Crystal; Symmetry; Theory; Polycrystalline P-wave velocity [km s⁻¹]; Aggregate shear-wave velocity VS [km s⁻¹]; Debye temperature from elastic wave velocities [K]
ZrCdZn₂; F4̄3m; PET-OMAD-S (machine-learned potential); 3.892; 1.507; 196.4
ScW₅; Cmmm; PBEsol; 4.830; 2.486; 328.3
Sr₃CuAg₂As₃; R32; PBEsol; 4.175; 2.383; 274.8
Ti2CuB2; Cmmm; PBEsol; 8.400; 5.153; 771.5